formula	space group	method	result
hexagonal BaSi4O9 (11-22) surface	No. 188	r2SCAN	CBM depth below vacuum (semi-local functional) 2.62 eV; semilocal ionisation potential IP = E_vac − EV 7.67 eV
KY2CuS4	Cmcm	r2SCAN+rVV10	net spin moment 0.00 μB/atom